DFT results

- scheelite-type zirconium germanate, (001) facet, 5.3 Å thick layer: GGA-PBE electron affinity χ 3.9 eV
- orthorhombic lanthanum gallate (LaGaO$_3$) [Imma], neutral antisite Ga on the La sublattice, 30-atom host supercell, chemical potentials taken from the elemental phases: GGA-PBEsol formation energy E$_f$ 6.1 eV
- rhombohedral PbS$_2$Sn [R$\bar{3}$m], neutral Sn vacancy, 28-atom host supercell, chemical potentials taken from the elemental phases: GGA-PBEsol (remark: doubtful: it includes the strain energy of another functional's geometry) formation energy E$_f$ 1.6 eV
- monoclinic hafnium germanate (HfGeO$_4$) [C2/m]: GGA-PBE (remark: doubtful: it includes the strain energy of another functional's geometry) formation enthalpy -2.5 eV/atom